hexagonal AuCaP in No. 194 was studied in MACE-MPA-0 (machine-learned potential), where its formation enthalpy equals -0.89 eV atom⁻¹.
Within SevenNet-l3i5 (machine-learned potential), monoclinic CuLuS3Sn in No. 11 is found to have a bulk modulus B of 41 GPa.
Within HSE06, rhombohedral F6LaRh in No. 148 is found to have a computed energy gap of 4.50 eV.
hexagonal YZr3 in No. 194 was studied in HISS, where its computed energy gap equals 0.00 eV.